Computed values

When Se substituting for P in Hg2PI [R3m] (25% Se) is calculated with TPSS (remark: doubtful), the density of states N(E) averaged over approximately EF ± 0.4 eV is 0.202 states/eV per atom.
We ran r2SCAN on a neutral copper vacancy (VCu) (12-fold site) in Cu2Sb (dicopper antimonide) [P4/nmm, #129] (24-atom cell) and found that its density of states N(E) averaged over approximately EF ± 0.4 eV is 0.319 states/eV per atom.
We ran r2SCAN on a neutral oxygen interstitial (O_{i}) in Ge2InSbTe5 [P3m1, #156] (36-atom cell) and found that its density of states N(E) averaged over approximately EF ± 0.4 eV is 0.297 states/eV per atom.
When HfMoSi [Pnma] is calculated with PBE, the density of states N(E) averaged over approximately EF ± 0.4 eV is 0.444 states/eV per atom.
When Co2Ni2SiGe [Pm, #6] is calculated with PBE, the density of states N(E) averaged over approximately EF ± 0.4 eV is 0.742 states/eV per atom, the spin polarization ratio near the Fermi energy is -22.31 % and the maximum local spin moment is 0.581 μB.
When In2AlP2Sb [P3m1, #156] is calculated with r2SCAN, the density of states N(E) averaged over approximately EF ± 0.4 eV is 0.046 states/eV per atom.
When phosphorus at the sulfur position (PS) (site 4 of 4) in Sn2S2SeTe [P1, #1] (1 in 8) is calculated with rVV10, the density of states N(E) averaged over approximately EF ± 0.4 eV is 0.348 states/eV per atom.
We ran PBE on a neutral Fe vacancy in FeCoNi [P3m1] (27-atom cell) and found that its density of states N(E) averaged over approximately EF ± 0.4 eV is 1.192 states/eV per atom, its spin polarization ratio near the Fermi energy is -60.75 %, its total magnetic moment per cell is 41.55 μB and its maximum local spin moment is 2.613 μB.